Computed values

We ran r2SCAN on RuGe2 (C2/m) and found that its E_f is -0.23 eV atom⁻¹.

When zinc indium telluride (Zn5In2Te8) (C2, no. 5) (temperature: 300, grain: 20) is calculated with r2SCAN, the κL,c(300 K) from DFT (r2SCAN) + phonon BTE is 4.94 W/m·K.

We ran r²SCAN+rVV10 on the Li-Rh-Al compound LiRhAl3 (Cmcm, no. 63) and found that its orientationally averaged coefficient of linear thermal expansion αL at 300 K from fully quasiharmonic r²SCAN calculations is 13.0 ppm/°C and its proportion of the positive part of the thermal expansion coefficient α at 300 K cancelled by phonons with Grüneisen parameter γ < 0, from the r2SCAN functional is 0.00 %.

We ran r2SCAN on the Co-In compound CoIn8 (I422, no. 97) and found that its G-modulus is 13 GPa and its Young's modulus E is 35 GPa.

We ran r²SCAN+rVV10, for the best-conducting or the mean polarisation on magnesium arsenide (MgAs2) (C2/m, no. 12) and found that its first plasmon energy Ep (best-conducting or mean polarisation) is 17.27 eV.

When the Ba-Zn-Sn compound BaZn2Sn2 (P4/nmm, no. 129) (element: Sn) is calculated with r2SCAN, the range of ¹¹⁹Sn Mössbauer isomer shifts across sites is 0.45 mm/s and the ¹¹⁹Sn Mössbauer quadrupole splitting ΔEQ is 1.68 mm/s.

We ran r2SCAN on CeHf3O8 (P-1) and found that its B0 is 130 GPa.

When AgGa3As2Se2 (P-4m2, no. 115) is calculated with r²SCAN+rVV10, the ρ_calc is 5.51 g/cm³, the signed distance to the hull of all other phases (positive above) is 18 meV atom⁻¹ and the cohesive energy (E_coh) is 3.43 eV atom⁻¹.